Simulation summary

At the ωB97M-V/SMD//B3LYP-D4 with no outer waters level, the aqueous conversion of [Bi(C2H5O7P2)(OH)(H2O)4]⁻ (distorted pentagonal bipyramidal, singlet, ligand bound by 2 phosphoryl O, protonated at alcohol O and phosphoryl O) to [Bi(C2H4O7P2)(H2O)2]⁻ (square pyramidal, singlet, ligand bound by 1 alcohol O and 2 phosphoryl O, protonated at phosphoryl O) (balanced by liquid water; ligand, in any protonation state: 1-hydroxyethane-1,1-diphosphonate) (remark: not checked against measurements) shows a ΔG°(25 °C) of -18.8 kJ/mol. At the ωB97M-V/SMD//B3LYP-D4 with no outer waters level, the aqueous conversion of [Sc(HO2)3(H2O)3] (distorted dodecahedral, singlet, ligand bound by 3 O and 2 OH, protonated at O and coordinated O ×2) to [Sc(HO2)3(H2O)2] (pentagonal bipyramidal, singlet, ligand bound by 3 O and 2 OH, protonated at O and coordinated O ×2) (balanced by liquid water; ligand, in any protonation state: peroxide) (remark: not checked against measurements) shows a ΔG°(25 °C) of -0.5 kJ/mol. According to r2SCAN-D4/SMD//B3LYP-D4 with no outer waters, the aqueous conversion of [Zn(C2H8N2)(H2O)4]²⁺ (octahedral, singlet, ligand bound by 2 amine N) to [Zn(C2H8N2)(H2O)2]²⁺ (tetrahedral, singlet, ligand bound by 2 amine N) (balanced by liquid water; ligand, in any protonation state: ethylenediamine) (remark: not checked against measurements) has a ΔG°(25 °C) of 19.8 kJ/mol. According to ωB97M-V/SMD//B3LYP-D4 with no outer waters, the aqueous conversion of [Ga(NH3)3(OH)(H2O)2]²⁺ (octahedral, singlet) to [Ga(NH3)3(OH)]²⁺ (tetrahedral, singlet) (water in the balanced reaction taken as liquid) (remark: not checked against measurements) has a ΔG°(25 °C) of -2.4 kJ/mol. At the ωB97M-V/SMD//B3LYP-D4 with no outer waters level, the aqueous conversion of [Sn(C3H4N2)(OH)(H2O)]⁺ (distorted trigonal pyramidal, singlet, ligand bound by 1 ring N, protonated at ring N) to [Sn(C3H4N2)(OH)(H2O)2]⁺ (seesaw, singlet, ligand bound by 1 ring N, protonated at ring N) (balanced by liquid water; ligand, in any protonation state: imidazole) (remark: not checked against measurements) shows a ΔG°(25 °C) of 1.1 kJ/mol. At the ωB97M-V/SMD//B3LYP-D4 with 12 explicit outer waters and a learned potential's vibrations level, the aqueous conversion of [Hf(HO2)2(OH)2(H2O)2] (pentagonal bipyramidal, singlet, ligand bound by 2 O and 1 OH, protonated at O and coordinated O) to [Hf(HO2)(O2)(OH)(H2O)2] (pentagonal bipyramidal, singlet, ligand bound by 3 O and 1 OH, protonated at coordinated O) (balanced by liquid water; ligand, in any protonation state: peroxide) (remark: not checked against measurements; unsure by about 10 kJ/mol) shows a ΔG°(25 °C) of 3.0 kJ/mol. At the LC-ωPBE-D3(BJ)/SMD//B3LYP-D4 with no outer waters level, the aqueous conversion of [Zn(HO2)(H2O)5]⁺ (octahedral, singlet, ligand bound by 1 O, protonated at O) to [Zn(H2O2)(OH)(H2O)4]⁺ (octahedral, singlet, ligand bound by 1 OH, protonated at O and coordinated O) (balanced by liquid water; ligand, in any protonation state: peroxide) (remark: not checked against measurements) shows a ΔG°(25 °C) of -0.4 kJ/mol. According to ωB97M-V/SMD//B3LYP-D4 with no outer waters, the aqueous conversion of [La(NH3)(OH)(H2O)7]²⁺ (tricapped trigonal prismatic, singlet) to [La(NH3)(OH)(H2O)5]²⁺ (pentagonal bipyramidal, singlet) (water in the balanced reaction taken as liquid) (remark: not checked against measurements) has a ΔG°(25 °C) of -10.6 kJ/mol. At the LC-ωPBE-D3(BJ)/SMD//B3LYP-D4 with no outer waters level, the aqueous conversion of [ZrF2(OH)2(H2O)2] (distorted octahedral, singlet) to [ZrF2(OH)2(H2O)3] (pentagonal bipyramidal, singlet) (water in the balanced reaction taken as liquid) (remark: not checked against measurements) shows a ΔG°(25 °C) of 31.0 kJ/mol. At the LC-ωPBE-D3(BJ)/SMD//B3LYP-D4 with no outer waters level, the aqueous conversion of [Co(C2H8N2)(H2O)4]³⁺ (octahedral, singlet, ligand bound by 2 amine N) to [Co(C2H8N2)(H2O)5]³⁺ (octahedral, quintet, ligand bound by 1 amine N) (balanced by liquid water; ligand, in any protonation state: ethylenediamine) (remark: not checked against measurements) shows a ΔG°(25 °C) of 58.7 kJ/mol. At the ωB97M-V/SMD//B3LYP-D4 with 12 explicit outer waters and a learned potential's vibrations level, the aqueous conversion of [Ti(C2O4)(OH)(H2O)3]⁺ (octahedral, singlet, ligand bound by 2 carboxyl O) to [TiO(C2HO4)(H2O)4]⁺ (octahedral, singlet, ligand bound by 1 carboxyl O, protonated at carboxyl O) (balanced by liquid water; ligand, in any protonation state: oxalate) (remark: not checked against measurements; unsure by about 10 kJ/mol) shows a ΔG°(25 °C) of 17.0 kJ/mol. At the ωB97M-V/SMD//B3LYP-D4 with 12 explicit outer waters and a learned potential's vibrations level, the aqueous conversion of [In(C3H4N2)(H2O)5]³⁺ (octahedral, singlet, ligand bound by 1 ring N, protonated at ring N) to [In(C3H4N2)(H2O)6]³⁺ (pentagonal bipyramidal, singlet, ligand bound by 1 ring N, protonated at ring N) (balanced by liquid water; ligand, in any protonation state: pyrazole) (remark: not checked against measurements; unsure by about 10 kJ/mol) shows a ΔG°(25 °C) of 13.0 kJ/mol. According to r2SCAN-D4/SMD//B3LYP-D4 with no outer waters, the aqueous conversion of [BiCl(OH)(H2O)4]⁺ (pentagonal pyramidal, singlet) to [BiCl(OH)(H2O)3]⁺ (square pyramidal, singlet) (water in the balanced reaction taken as liquid) (remark: not checked against measurements) has a ΔG°(25 °C) of -6.5 kJ/mol. According to ωB97M-V/SMD//B3LYP-D4 with no outer waters, the aqueous conversion of [MoO2(C2H3O3)(OH)(H2O)] (distorted octahedral, singlet, ligand bound by 1 alcohol OH and 1 carboxyl O, protonated at coordinated alcohol O) to [MoO2(C2H2O3)(H2O)2] (octahedral, singlet, ligand bound by 1 alcohol O and 1 carboxyl O) (balanced by liquid water; ligand, in any protonation state: glycolate) (remark: not checked against measurements) has a ΔG°(25 °C) of 9.2 kJ/mol. According to ωB97M-V/SMD//B3LYP-D4 with no outer waters, the aqueous conversion of [Cu(H3SiO4)(H2O)] (linear, singlet, ligand bound by 1 O, protonated at O ×3) to [Cu(H3SiO4)(H2O)2] (T-shaped, singlet, ligand bound by 1 OH, protonated at O ×2 and coordinated O) (balanced by liquid water; ligand, in any protonation state: silicate) (remark: not checked against measurements) has a ΔG°(25 °C) of 36.5 kJ/mol. According to ωB97M-V/SMD//B3LYP-D4 with no outer waters, the aqueous conversion of HP2O7³⁻ (singlet, protonated at phosphoryl O) to HP2O7³⁻ (singlet, closed by a hydrogen bond from an acidic OH to another of its oxygens, protonated at phosphoryl O) (ligand, in any protonation state: pyrophosphate) (remark: not checked against measurements) has a ΔG°(25 °C) of -14.1 kJ/mol.